{"formula": "hydrolytic cleavage of the silicon–nitrogen bond of the SiCN model compound SiF3-N(CH3)SiH3 facilitated by aqueous H3PO4", "case": "3 extra explicit H2O, [etchant] = 1 M, associative pathway", "xc": "ωB97M-V/C-PCM//B3LYP-D4", "remark": "this method missed its lab check; no saddle was found, so a constrained structure stands in for it", "ΔG(TS5, Si-N breaking) at 25 °C relative to separated reactants [kJ mol⁻¹]": 11.4}